DFT results

Crystal	Space group	System	Functional	Result
Bi3AsTe6	R3m	-	rev-vdW-DF2	volume 33 Å³ per atom
RaBi2O6	P-31m	-	MS-PBEl	theoretical band gap 1.5 eV
K2TiPoO6	Fm-3m	-	DFT (r2SCAN)	shear modulus (Hill average) 105.3 GPa; Young's modulus (Hill average) 255.8 GPa; elastic constant C11 313.4 GPa; elastic constant C12 67.70 GPa; elastic constant C44 94.97 GPa
MgAl2Se4	R-3m	-	GW (G₀W₀@r2SCAN)	theoretical smallest direct gap 2.872 eV
AuGaSTe	P3m1	-	r2SCAN+D3(BJ)	volume 25 Å³ per atom
Ca2AuO2I	R-3m	biaxial ε∥ = -0.75%, (10-10) plane	DFT (r2SCAN)	onset of strong absorption (10 per μm) 3.541 eV; reflectance at 589 nm 14.95 %; refractive index at 589 nm 2.261; extinction coefficient at 589 nm 0.000; refractive index at 193 nm 2.294; extinction coefficient at 193 nm 1.226
MgNbCu2	Fm-3m	-	DFT-PBEsol	elastic constant C44 89.75 GPa; Poisson's ratio (Hill average) 0.306; longitudinal speed of sound in a polycrystal 5.549 km/s; transverse speed of sound in a polycrystal 2.931 km/s; elastic Debye temperature 399.6 K
NiPt3S4	Fmmm	-	DFT (LDA)	volume 17 Å³ per atom